crystal; symmetry; method; result
AlGeRu2; Fm-3m; r2SCAN meta-GGA; "reflectivity (450 nm) 44 %; reflectivity (550 nm) 37 %; reflectivity (633 nm) 28 %; reflectivity (650 nm) 26 %"
At3FrRb2; P-3m1; r²SCAN+rVV10; ΔE_f -1.51 eV atom⁻¹